ordered Ta0.5Nb0.5O2 (space group Cmmm, no. 65) / LAK / density of states within about 0.2 eV of the Fermi level: 0.437 states/eV per atom
AuPSn2O6 (space group Pmm2, no. 25) / GGA-PBE (remark: doubtful: the gap is so narrow that the bands may be inverted) / mean electron mass: 0.68 electron masses
InNbS4 (space group P-6m2, no. 187), +1.6% biaxial strain in the (0001) plane / PBE+D3(BJ) / lattice constant a: 3.455 Å / lattice constant c: 11.74 Å / density: 4.598 g/cm³ / mean distance to the nearest neighbour: 2.552 Å / shortest distance from Nb to its first shell of neighbours: 2.500 Å / longest distance from Nb to its first shell of neighbours: 2.500 Å
stannite Cu2ZnSiTe4 (space group I-42m) / PET-MAD-S 1.6 (machine-learned potential) / volume: 27 Å³ per atom
InGaAs2 (space group P3m1) / GGA-PBE (remark: doubtful) / elastic constant C44: 25.13 GPa / Poisson's ratio (Hill average): 0.272 / Vickers hardness (empirical estimate): 4.287 GPa / longitudinal speed of sound in a polycrystal: 4.176 km/s / transverse speed of sound in a polycrystal: 2.337 km/s / elastic Debye temperature: 259.1 K
HfTi4C2N3 (space group Imm2) / PET-OMat-S (machine-learned potential) / volume: 10 Å³ per atom
orthorhombic lanthanum yttriate (space group Pnma, no. 62), started as Pna21 / LDA (remark: doubtful: it includes the strain energy of another functional's geometry) / energy relative to the Cm structure: -25.29 meV/atom
TaPb2CGe2 (space group P3m1, no. 156) / r²SCAN / density of states within about 0.2 eV of the Fermi level: 0.423 states/eV per atom
HfZr2CN2 (space group P3m1, no. 156) / optB88-vdW / calculated band gap: 0.0 eV
ordered ZnSe0.2Te0.8 (space group Imm2, no. 44) / r²SCAN / volume: 27 Å³ per atom
CdS (space group P-6m2) / WC (remark: doubtful: it includes the strain energy of another functional's geometry) / energy relative to the wurtzite structure: 288.9 meV/atom
ordered Hf0.75Zr0.25Se2 (space group I-42m, no. 121) / GGA-PBEsol / density: 7.526 g/cm³ / mean distance to the nearest neighbour: 2.628 Å / lattice constant a: 6.459 Å / lattice constant c: 13.31 Å / mean distance from the Se site to its first shell of neighbours: 3.044 Å
TaNbAsP (space group Pc, no. 7), +1.6% biaxial strain in the (010) plane / GGA-PBE / lattice constant a: 4.892 Å / lattice constant b: 4.792 Å / lattice constant c: 6.366 Å / density: 9.155 g/cm³ / mean distance to the nearest neighbour: 2.573 Å / shortest distance from Ta to its first shell of neighbours: 2.583 Å
Zn2GeHfO6 (space group R3) / HSE / calculated band gap: 4.6 eV
In2Al5As5Sb2 (space group R3m, no. 160) / GGA-PBEsol / energy of formation: -0.2 eV per atom
CeSnO4 (space group C2/c, no. 15) / GGA-PBEsol / hole mass (harmonic mean over directions): 1.999 m_e